DFT results

orthorhombic MgTiAu₄ (Cmmm) | rVV10 (remark: doubtful: it includes the strain energy of another functional's geometry) | formation energy per atom -0.4 eV/atom
orthorhombic PbHgS₂ (Pmc2₁) | DFT (r2SCAN) | formation energy per atom -0.4 eV/atom
ZrNbVN3 (P6322) | rSCAN | formation energy per atom -1.3 eV/atom
orthorhombic BaMgAl₂Si (Imm2) | PET-MAD-S 1.6 (machine-learned potential) | formation energy per atom -0.3 eV/atom
LuCu2GaS4 (I-4) | hybrid DFT (HSE06) | formation energy per atom -1.0 eV/atom
LuLiO2 (P63/mmc) | r²SCAN+D3(BJ) | formation energy per atom -3.1 eV/atom
hexagonal NbMo₃Ru₄ (P6̄m2) | hybrid DFT (HSE06) | formation energy per atom 0.1 eV/atom
InGa3AsSb3 (P3m1) | DFT-PBEsol | formation energy per atom -0.1 eV/atom